DFT results

1. AlN (aluminum nitride) [P6_3mc], ordered alloy formed by replacing 1 out of every 8 Al atoms with Ge, wurtzite-type, uncharged Al7GeN8 cell in space group P3m1, [0001] tensile loading with all other stresses relaxed to zero: RPBE σ_true at 13.1% tensile strain 26.1 GPa, σ_true at 13.8% tensile strain 25.8 GPa, σ_true at 14.1% tensile strain 25.7 GPa
2. MoSi2 (molybdenum silicide) [I4/mmm], C11b, uniaxial strain ⊥ (110), transverse lattice vectors fixed: r²SCAN (remark: past the first instability in r2SCAN) σ_true at 12% tensile strain 34.3 GPa, σ_true at 15% tensile strain 37.6 GPa, σ_true at 18% tensile strain 39.6 GPa, σ_true at 21% tensile strain 40.3 GPa, σ_true at 24% tensile strain 40.0 GPa, σ_true at 27% tensile strain 39.0 GPa
3. Rh [Fm-3m], in tension along [100], other stresses relaxed: r²SCAN (remark: run without spin, though a magnetic state lies lower at the highest stress; past the first instability in r2SCAN) σ_true at 12.5% tensile strain 30.5 GPa, σ_true at 15% tensile strain 32.6 GPa, σ_true at 17.5% tensile strain 33.6 GPa, σ_true at 20% tensile strain 34.5 GPa, σ_true at 22.5% tensile strain 35.2 GPa, σ_true at 25% tensile strain 35.9 GPa
4. GaN (gallium nitride) [P6_3mc], ordered alloy formed by replacing 1 out of every 2 Ga atoms with In, wurtzite phase, neutral GaInN2 cell with P3m1 symmetry, In ordered in complete (0001) layers, under uniaxial tensile stress along [0001]: r²SCAN σ_true at 1% tensile strain 2.69 GPa, σ_true at 2.5% tensile strain 6.83 GPa, σ_true at 5% tensile strain 13.6 GPa, σ_true at 7.5% tensile strain 19.8 GPa, σ_true at 10% tensile strain 25.0 GPa, σ_true at 12.5% tensile strain 28.7 GPa
5. Mo [Im-3m], in tension along [111], other stresses relaxed: r²SCAN σ_true at 1% tensile strain 2.58 GPa, σ_true at 2.5% tensile strain 6.25 GPa, σ_true at 5% tensile strain 11.6 GPa, σ_true at 7.5% tensile strain 16.1 GPa, σ_true at 10% tensile strain 19.5 GPa, σ_true at 12.5% tensile strain 22.0 GPa
6. PtAl2 intermetallic [Fm-3m], fluorite lattice, pulled along [100], free to deform laterally and in shear: GGA-PBEsol (remark: past the first instability in r2SCAN) σ_true at 55% tensile strain 38.2 GPa, σ_true at 57.5% tensile strain 37.9 GPa, σ_true at 60% tensile strain 37.4 GPa
7. Al2O3 (aluminum oxide) [R-3c], α-Al2O3 structure type, tensile axis ∥ [10-1-1], other σij = 0: r²SCAN σ_true at 11.2% tensile strain 20.2 GPa, σ_true at 12.5% tensile strain 19.7 GPa
8. Ru [P6_3/mmc], stretched along [2-1-10], otherwise unconstrained: GGA-PBEsol σ_true at 13.8% tensile strain 31.7 GPa, σ_true at 15% tensile strain 30.0 GPa